Computed values

RbVF4·2H2O (C2/c, #15), (11-1)-oriented surface, Rb termination above H, from the bulk band edges
functional: HSE06 hybrid DFT
EA: 1.76 eV